Simulation summary

r²SCAN+D3(BJ) run on LuScS2Br2 (space group #25), 2D form, 2 layers (remark: doubtful) finished: ionization energy = 7.1 eV
PBEsol run on WCr2BiO8 (space group Cmmm), neutral O vacancy (next to 2 Cr), 24-atom cell finished: largest shift of a host atom = 0.865 Å
MS1 run on YScN2 (space group #164) finished: computed widest gap near the Fermi level = 0.385 eV, computed gap between filled and empty levels = 0.385 eV
r²SCAN-L run on V8Ru (space group #139), Nb_V (next to 2 Ru and 6 V), 1 in 24 finished: density of states within about 0.4 eV of the Fermi level = 1.224 states/eV per atom
HISS run on Sn2PtS5Se (space group Cm), sheet, 1 layer (remark: doubtful) finished: ionization energy = 7.2 eV
HSE06 run on YSc3In2N6 (space group #164), Pb_In, 1 in 8 finished: computed widest gap near the Fermi level = 1.685 eV, computed gap between filled and empty levels = 0.000 eV
r2SCAN run on ordered Mg0.125Hg0.25Zn0.625S (space group #156), Ga_Zn (site 4 of 5), 1 in 15 finished: lattice constant a = 3.914 Å, lattice constant c = 26.07 Å, mean distance from the doped site to its 4 nearest neighbours = 2.346 Å, change in volume per atom = 0.875 %
rev-vdW-DF2 run on BaPtPdIn2 (space group #129), V_Pd⁰, 30-atom cell, from the pure elements (remark: doubtful: it includes the strain energy of another functional's geometry) finished: defect formation energy = 0.8 eV
LDA run on Sn2SSe3 (space group Cm), sheet, 1 layer (remark: doubtful) finished: electron affinity = 5.3 eV
MACE-MPA-0 (machine-learned potential) run on MnNiN2 (space group #122) finished: lowest optical phonon at the zone centre (negative if imaginary) = 56.31 cm⁻¹
PBE0 run on Cd3Hg3S5Te (space group Cm), neutral Te-on-S antisite (site 3 of 3), 36-atom cell finished: computed widest gap near the Fermi level = 1.923 eV, computed gap between filled and empty levels = 1.923 eV
r2SCAN run on Ca2MgO3 (space group #71), (001) surface, 9.8 Å film finished: ionization energy = 3.5 eV
SOGGA run on LaPt2B2C (space group I4/mmm), P substituting for C, 1 in 5 (remark: doubtful: it includes the strain energy of another functional's geometry) finished: substitution energy = 0.7 eV
r2SCAN run on Ca2Ir2Al3 (space group #12), Ir_Al⁰ (next to 3 Al and 3 Ir), 28-atom cell, from the pure elements finished: defect formation energy = 1.4 eV
PBEsol run on Li2BaCd2Ge2 (space group #166), In_Ge, 1 in 8 finished: density of states within about 0.4 eV of the Fermi level = 0.313 states/eV per atom
TM run on HfO2 (space group C2/m), (110) surface, 8.9 Å film finished: electron affinity = 2.7 eV; vs expt.: HfO2 (phase not stated): electron affinity = 2.5 eV